Computed values

diamond cubic Si (Fd-3m), interstitial N, charge 0, spin 1/2, about Cs symmetry, nucleus: Si with 1 N at 1.73 Å and 3 Si at 2.29 to 2.65 Å, with the most spin by DD-PBE0 on HSE06 geometries => ∫(ρ↑ − ρ↓) dV over the atom's Voronoi cell 0.376 electrons
β-Ga₂O₃ (C2/m), gallium-site iron paired with the hydrogen interstitial, charge +1, spin 5/2, on the Ga site with 6 O at a mean 2.00 Å, about Cs symmetry, nucleus: Fe with 6 O at 1.92 to 2.16 Å, part of the defect and with the most spin by HSE => ∫(ρ↑ − ρ↓) dV over the atom's Voronoi cell 4.294 electrons, atomic s spin population ρs (PAW sphere) 0.014 electrons, p-projected spin magnetization within the atom's PAW sphere 0.025 electrons, integrated d spin density inside the atomic PAW sphere 4.215 electrons
4H-SiC, silicon-site cobalt, 4H polytype, charge 0, spin 1/2, on the hexagonal site of Si, about Cs symmetry, nucleus: C with 3 Si at 1.88 to 1.90 Å and 1 Co at 1.93 Å, 1.93 Å from the atom with the most spin by r2SCAN on HSE06 geometries (remark: may be spin-contaminated) => ∫(ρ↑ − ρ↓) dV over the atom's Voronoi cell -0.033 electrons
α-quartz SiO2 (P3221), C on O's site next to C on Si's site, charge -1, spin 1/2, about C1 symmetry, nucleus: Si with 3 O at 1.63 to 1.66 Å and 1 C at 1.85 Å, 1.85 Å from the atom with the most spin by DD-PBE0 on HSE06 geometries (remark: this charge is never the stable one) => ∫(ρ↑ − ρ↓) dV over the atom's Voronoi cell 0.027 electrons